HSE06 gives an interstitial Ti atom (Ti_{i}) in β-Si3N4 (N↑ − N↓ equivalent to 2 μB at q = 0 and 1 μB at q = -1, higher-lying local minimum at q = 0) (remark: one charge is never the lowest (negative U); such barriers missed their lab check, and real ones can be far lower) a classical activation energy for electron capture at charge 0, from the CC diagram of 1.33 eV, an Eb (Marcus), electron capture, q = 0 of 0.37 eV and a Marcus barrier for hole capture in charge state -1 of 2.03 eV.
HSE06 predicts that substitutional B on the Si site (B_{Si}) in 4H-SiC (hexagonal Si site, spin moment 1 μB in charge state 0 and 0 μB in charge state -1) (remark: the carrier changes its orbital on the way; such barriers missed their lab check, and real ones can be far lower) has a classical activation energy for electron capture at charge 0, from the CC diagram of 1.40 eV.
HSE06 predicts that an O-site vacancy (V_{O}) in quartz (SiO2) [P3_221] (N↑ − N↓ equivalent to 1 μB at q = +1 and 0 μB at q = 0, higher-lying local minimum at q = 0) (remark: one charge is never the lowest (negative U); such barriers missed their lab check, and real ones can be far lower) has a classical activation energy for electron capture at charge +1, from the CC diagram of 0.38 eV, an Eb (Marcus), electron capture, q = +1 of 0.28 eV and a Marcus barrier for hole capture in charge state 0 of 1.88 eV.
HISS predicts that Br on O's site in alpha-Al2O3 [R-3c] (net spin 1 μB at charge 0 and 0 μB at charge -1) (remark: one charge is never the lowest (negative U); such barriers missed their lab check, and real ones can be far lower) has a classical activation energy for electron capture at charge 0, from the CC diagram of 0.04 eV and an Eb (Marcus), electron capture, q = 0 of 0.04 eV.
HISS gives a defect pair of a substitutional Ga impurity and a substitutional Pt impurity (Ga_{Si}–Pt_{Si}) in diamond cubic Si [Fd-3m] (N↑ − N↓ equivalent to 1 μB at q = 0 and 0 μB at q = -1) (remark: the spin is unsure; from an extrapolated curve; such barriers missed their lab check, and real ones can be far lower) a classical activation energy for electron capture at charge 0, from the CC diagram of 0.16 eV.
HSE06 gives C on O's site next to interstitial H in monoclinic HfO2 [P21/c] (on the O site with 3 Hf neighbours at a mean 2.08 Å, net spin 0 μB at charge +3 and 1 μB at charge +2, in a metastable form at charge +2) (remark: it has rearranged away from the named sites; one charge is never the lowest (negative U); from an extrapolated curve; such barriers missed their lab check, and real ones can be far lower) a classical activation energy for electron capture at charge +3, from the CC diagram of 0.00 eV and an Eb (Marcus), electron capture, q = +3 of 0.00 eV.
DD-r2SCAN gives an interstitial O atom (O_{i}) in wurtzite GaN [P6_3mc] (N↑ − N↓ equivalent to 1 μB at q = -1 and 0 μB at q = -2, higher-lying local minimum at q = -1) (remark: one charge is never the lowest (negative U); the carrier changes its orbital on the way; such barriers missed their lab check, and real ones can be far lower) a classical activation energy for electron capture at charge -1, from the CC diagram of 0.04 eV, an Eb (Marcus), electron capture, q = -1 of 0.12 eV and a Marcus barrier for hole capture in charge state -2 of 0.30 eV.
r²SCAN gives Be on Al's site next to a vacancy of Al in wurtzite AlN [P63mc] (net spin 1 μB at charge +1 and 0 μB at charge 0, in a metastable form at charge +1) (remark: the same atoms are lower as another defect; may be a broken-symmetry spin state; the spin is unsure; the carrier changes its orbital on the way; from an extrapolated curve; such barriers missed their lab check, and real ones can be far lower) a hole capture barrier Eb (classical, CCD, initial charge state q = 0) of 0.18 eV and a Marcus barrier for hole capture in charge state 0 of 0.15 eV.
HSE06 predicts that substitutional Ir on the Ga site (Ir_{Ga}) in InGaZnO4 [P2/m] (ordered cation arrangement, net magnetization 1 μB (q = +1), 2 μB (q = 0)) (remark: such barriers missed their lab check, and real ones can be far lower) has a classical activation energy for electron capture at charge +1, from the CC diagram of 0.02 eV, an Eb (Marcus), electron capture, q = +1 of 0.02 eV, a hole capture barrier Eb (classical, CCD, initial charge state q = 0) of 0.29 eV and a Marcus barrier for hole capture in charge state 0 of 0.24 eV.
r²SCAN predicts that substitutional Ga on the Hf site (Ga_{Hf}) in HfZrO4 [Pc] (N↑ − N↓ equivalent to 2 μB at q = +1 and 1 μB at q = 0, higher-lying local minimum at q = +1) (remark: the same atoms are lower as another defect; one charge would lose its carrier to a band; the host also self-traps holes; from an extrapolated curve; such barriers missed their lab check, and real ones can be far lower) has a hole capture barrier Eb (classical, CCD, initial charge state q = 0) of 0.20 eV and a Marcus barrier for hole capture in charge state 0 of 0.22 eV.
r²SCAN gives a defect pair of an O-site vacancy and an O-site vacancy (V_{O}–V_{O}) in wurtzite ZnO (N↑ − N↓ equivalent to 0 μB at q = +2 and 1 μB at q = +1) (remark: one charge is never the lowest (negative U); such barriers missed their lab check, and real ones can be far lower) a hole capture barrier Eb (classical, CCD, initial charge state q = +1) of 0.00 eV.
HSE06 predicts that interstitial B in zinc-blende SiGe [F-43m] (an ordered alloy, net spin 0 μB at charge +1 and 1 μB at charge 0, in a metastable form at charge +1) (remark: one charge is never the lowest (negative U); from an extrapolated curve; such barriers missed their lab check, and real ones can be far lower) has a hole capture barrier Eb (classical, CCD, initial charge state q = 0) of 0.12 eV.
HSE06 gives substitutional Ga on the In site (Ga_{In}) in bixbyite In2O3 (In site in a shell of 6 O, mean radius 2.18 Å, charge states +1 and 0 with net moments of 1 μB and 0 μB respectively) (remark: the host also self-traps holes; from an extrapolated curve; such barriers missed their lab check, and real ones can be far lower) a hole capture barrier Eb (classical, CCD, initial charge state q = 0) of 0.12 eV and a Marcus barrier for hole capture in charge state 0 of 0.15 eV.
HSE06 predicts that Os on Zr's site in monoclinic ZrO2 [P21/c] (net spin 3 μB at charge +1 and 2 μB at charge 0) (remark: the host also self-traps holes; such barriers missed their lab check, and real ones can be far lower) has a hole capture barrier Eb (classical, CCD, initial charge state q = 0) of 1.23 eV and a Marcus barrier for hole capture in charge state 0 of 1.09 eV.
r²SCAN predicts that a defect pair of an O-site vacancy and an interstitial H atom (V_{O}–H_{i}) in β-Ga2O3 (O site with 3 Ga ligands, mean bond length 1.91 Å, net spin moment 0 μB when the charge is +3 and 1 μB when it is +2, metastable geometry at charge +3) (remark: it has rearranged away from the named sites; one charge is never the lowest (negative U); the pair isn't bound at some charges; one vibration describes it poorly; the host also self-traps holes; such barriers missed their lab check, and real ones can be far lower) has a hole capture barrier Eb (classical, CCD, initial charge state q = +2) of 0.03 eV.